According to LDA against the same mixture, Ba$_2$NiThO$_6$ (barium nickel thorium oxide) (Fm$\bar{3}$m) (compare: mixture) has a LDA energy relative to the mixture of competing phases of 43 meV/atom.
At the r2SCAN meta-GGA level, Ga$_2$V$_2$S$_5$ (gallium vanadium sulfide) (R$\bar{3}$m) shows a maximum local moment m$_{max}$ of 2.30 μ_B, a saturation magnetization of 0.00 T and a lowest energy among non-FM spin configurations, referenced to FM of -118 meV per magnetic atom.
According to r2SCAN meta-GGA, ZrTi$_2$N$_4$ (zirconium titanium nitride) (Pnma) has a mean atomic volume of 10.3 Å3/atom.
At the r2SCAN+rVV10 level, SnNbSe$_4$ (tin niobium selenide) (C2/m) shows a ΔH$_f$ of -0.59 eV atom⁻¹.